First-principles data

MgPt5 in Cmmm, interstitial Pt
functional: r2SCAN meta-GGA
remark: with the framework broken
E_bind (single Pt interstitial): -4.68 eV

CuGa5O8 in F-43m, interstitial Pt
functional: r2SCAN meta-GGA
remark: with the framework broken
E_bind (single Pt interstitial): -4.47 eV